Computed values

| compound | space group | method | result |
|---|---|---|---|
| LiTlHfCl₆ | No. 163 | r²SCAN+rVV10 | electrons per atom (filled shells, Tl 6s) 2.0; band centre from the valence band top (filled shells, Tl 6s) -2.81 eV; electrons per atom (filled shells, Tl 6p) 0.7; electrons per atom (filled shells, Hf 5d) 2.4; electrons per atom (filled shells, Cl 3p) 5.4; band centre from the valence band top (filled shells, Cl 3p) -2.15 eV |
| BaAgSn | No. 44 | r2SCAN | calculated band gap with spin-orbit coupling 0.00 eV |